Si3Ge (P-4m2) with Al on 6.25% of the Ge sites (7.5×10²⁰ cm⁻³), ordered alloy, periodic array of neutral dopants, at the undoped r2SCAN lattice, no spin-orbit coupling; HSE06 on r²SCAN geometries (remark: not checked against measurements); energy of the conduction valley at 0.33 of the way from Γ to Z relative to the band edge (undoped host) 0.179 eV; change on doping in the energy of the conduction valley at 0.33 of the way from Γ to Z relative to the band edge -0.024 eV
acetylacetone (enol) adsorbed on β-Si3N4(0001) with 6.0 NH2 and 6.0 NH per nm², adsorbed as the whole molecule, 0.67 per square nanometre; r²SCAN+rVV10 (remark: at best metastable, as a reacted form is lower in r2SCAN+rVV10); deformation energy of the surface 0.04 eV; adsorbate distortion energy 0.01 eV; interaction energy between the distorted adsorbate and distorted surface -0.59 eV; nonlocal dispersion component of E_ads -0.31 eV
the gas-phase reaction Ru(chd)(CO)2 + Si(OH)(NH2)3 → RuH(OSi(NH2)3)(chd)(CO)2, second reactant: a molecular model of a silanol on nitride; surface modeled: silicon nitride; chd: 1,3-cyclohexadiene; r²SCAN-D4//ωB97X-D3(BJ) (remark: not checked against measurements; the new group bends back onto the metal, which a surface may not allow); enthalpy change from reactants to products at 298 K -53.5 kJ mol⁻¹
tetragonal BaTiO3, antimony replacing titanium; HSE06 hybrid DFT (remark: the perfect host is probably unstable at 0 K; a charge may not be stable; this method missed its lab check); minimum stable charge q_min -1 e
bare Ru(0001), surface Ru atom (bonded to 9 Ru, and to 2 C of the adsorbate; level with the adsorbate-free surface's top heavy atom) beside reacted PhSH (split into C6H5S (on Ru) and H (on Ru)), coverage 0.99 per nm²; RPBE ΔSCF on r²SCAN+rVV10 geometries (remark: its lab check passed, but had no case like this; other products may be lower); Ru 3d5/2 core-level binding energy relative to E_F (calibrated against one experimental peak) 279.76 eV; ruthenium 3d5/2 core-electron binding energy shift (ΔCEBE) from the same level in the substrate -0.23 eV
amorphous Si40O40N18C10H14 cell representing SiOCN with 11 at.% H, reaction Si-N + HCl → Si-Cl + H-N of one molecule with one Si-N bond, at one 1.72 Å bond picked as typical, with the attacked Si bonded to 2 O and 2 N, and the leaving N to 3 Si at angles of 122° and 127° to the bond, with the molecule beside it, before it reacts; r²SCAN+rVV10 (remark: the glass is a bond-switching model); Bader charge on the attacked Si atom 3.18 e; net atomic charge of the leaving N from Bader analysis -2.30 e; QTAIM charge of the molecule's Cl atom -0.42 e; net atomic charge of the transferred H from Bader analysis 0.40 e
α-AlF3, chlorine interstitial, optimal growth conditions for doping, Cl at -1.2 eV on a chemical-potential scale where the pure element is 0; r²SCAN with HSE06 band edges (remark: a lower state may be missing; not checked against measurements); formation energy (charge +1, Fermi level at VBM) 2.58 eV; formation energy (charge 0, Fermi level at VBM) 5.80 eV; formation energy with the Fermi level at midgap 5.80 eV
perovskite-structured GdScO3, (001)-oriented film under -1% biaxial strain, space group P21/m; DD-PBE0 on r²SCAN+rVV10 geometries (remark: not checked against measurements; 4f levels left out); calculated band gap 6.59 eV
amorphous Ga-Zn oxide (Ga:Zn = 1:5), O atom (bonded to 4 Zn; to 3 Zn without the defect; 2.80 Å from the defect) at interstitial H (charge -1; as H on metal; nearest metals Zn at 1.6 Å, Zn at 1.7 Å, Zn at 3.2 Å, Zn at 3.2 Å and Zn at 3.2 Å); r2SCAN meta-GGA (remark: not checked against measurements; a learned potential made the glass; usually not the lowest form at this charge; without the cell's charged background, about 0.2 eV higher per unit of positive charge; with the core hole its sign may differ); initial-state contribution to the O 1s binding energy shift from the average over O atoms in the defect-free film -0.65 eV; ΔE_B(O 1s, initial state) with respect to the same site in the defect-free cell -0.28 eV
wurtzite AlN with Lu on 41.7% of the cation sites, stress-free, one quasi-random Al28Lu20N48 cell, single domain; r²SCAN+rVV10 (remark: not checked against measurements); e33 piezoelectric coefficient 2.30 C m⁻²; e31 piezoelectric coefficient -0.73 C m⁻²; e15 piezoelectric coefficient -0.29 C m⁻²; effective piezoelectric stress coefficient e31,f of a clamped film -2.24 C m⁻²
HfO2(-111) (monoclinic, fluorinated, F coverage 18.3 nm⁻²), surface Hf atom (bonded to 5 F and 3 O; 2.0 Å below the adsorbate-free surface's top heavy atom) beside intact adsorbed acetylacetone (enol), surface coverage 0.76 nm⁻²; r²SCAN on r²SCAN+rVV10 geometries (remark: the surface is metastable, as it has a lower form; a bond of the surface opens); Bader effective charge of hafnium in the ground state 2.72 e; Hf Bader charge (core-hole state, incl. hole charge) 2.90 e
a-InGaZnO (In:Ga:Zn = 5:1:6), O atom (bonded to 1 In and 3 Zn; 3.26 Å from the defect) at an O vacancy (charge +2; the missing O was bonded to 2 In and 2 Zn; nearest metals Zn at 2.0 Å, Zn at 2.4 Å, In at 2.4 Å, In at 2.7 Å and Zn at 3.0 Å); HSE06 on r²SCAN geometries (remark: such values missed their lab check; a learned potential made the glass); electric quadrupole coupling constant C_Q of the O-17 nucleus -2.92 MHz